Simulation summary

tetragonal magnesium boron nitride (Mg$_{3}$BN$_{3}$) in P4/mmm ((001) biaxial strain, ε = -1%) was studied in DFT-HSE06, where its computed electronic band gap equals 1.43 eV.
Within DFT-r2SCAN, cubic Au$_{3}$PO$_{4}$ in P-43m (remark: doubtful: two programs disagree under PBEsol) is found to have an E$_{form}$ of -0.67 eV/atom.
Within DFT-HSE06, trigonal Sn$_{2}$GeSeTe$_{2}$ in P3m1 is found to have a computed smallest valence-to-conduction band gap at the same k-point of 0.591 eV.
Within DFT-r2SCAN, Ag3CuS2 in I41/a (-1.6% biaxial strain in the (001) plane) is found to have a (001) out-of-plane strain of 1.610 %.
Within MACE-MPA-0 (machine-learned potential), tetragonal strontium tantalum oxide (SrTa$_{7}$O$_{9}$) in P4/mmm is found to have a bulk modulus of 198 GPa.
monoclinic ordered GaTe$_{0.25}$S$_{0.75}$ in Pm (P1-ordered, unlike-pair fraction 39%) was studied in rev-vdW-DF2, where its directionally averaged hole effective mass (harmonic mean) equals 0.340 m0 and its relative energy E$_{rel}$ (reference: Cm ordering) equals -0.131 meV per atom.
Within HISS+SOC, trigonal Zr$_{3}$TiC$_{2}$In$_{2}$ in P3m1 is found to have a computed electronic band gap of 0.00 eV.
tetragonal Ta-Re compound Ta$_{2}$Re in I4/mmm was studied in DFT-PBEsol, where its bulk modulus equals 267 GPa.
Within PBEsol0, trigonal aluminum molybdenum oxide (Al$_{2}$MoO$_{6}$) in P-31m is found to have a computed smallest valence-to-conduction band gap at the same k-point of 4.257 eV.
Within DFT-HSE06, SrMg2Hg6 in Immm (+3.6% biaxial strain in the (001) plane, other dimensions held) is found to have an electronic DOS in a window of about ±0.2 eV centered on the Fermi energy of 0.314 states/eV per atom and a ⟨σ$_{∥}$⟩ (tension positive) of 2.322 GPa.
RuCo3GeSi3 in R3 was studied in DFT (LDA) (remark: doubtful: the smearing may have much effect on the result), where its electronic DOS in a window of about ±0.2 eV centered on the Fermi energy equals 0.787 states/eV per atom and its maximum local spin moment equals 0.000 μB.
Within DFT-HSE06, rhombohedral magnesium molybdenum nitride (MgMoN$_{2}$) in R-3m (using the MgTiN$_{2}$ cell parameters) is found to have an electronic DOS in a window of about ±0.2 eV centered on the Fermi energy of 0.238 states/eV per atom and an avg. Fermi velocity v$_{F}$ of 4.915 10⁵ m/s.
Within GW (G₀W₀@PBEsol), Mg2CdZnTe4 in Cm (-1.5% uniaxial strain along [001]) is found to have a computed electronic band gap of 2.27 eV.
Within DFT-PBEsol, tetragonal Na$_{2}$CsAsSe$_{4}$ in I-42m is found to have a min. optical phonon freq. at Γ (imag. as negative) of 25.20 1/cm.
monoclinic cobalt palladium germanide (CoPd$_{2}$Ge$_{4}$) in C2/m was studied in MACE-MPA-0 (machine-learned potential), where its min. optical phonon freq. at Γ (imag. as negative) equals 70.79 1/cm.
monoclinic dimolybdenum trisulfide (Mo$_{2}$S$_{3}$) in P2$_{1}$/m (+2.25% (001) biaxial strain, out-of-plane dimension fixed) was studied in DFT-PBEsol (remark: doubtful: the average over energy may be far from the value at the Fermi level itself, and can even change the other way), where its electronic DOS in a window of about ±0.2 eV centered on the Fermi energy equals 0.428 states/eV per atom.